Simulation summary

ordered In0.125Al0.875N [Cm], vanadium-for-Al substitution, an ordered alloy, on the 4b site with 4 N neighbours at a mean 1.90 Å by HSE06 => dNN(V–N) at q = -1 2.07 Å, displacement of V from the lattice site in charge state -1 0.09 Å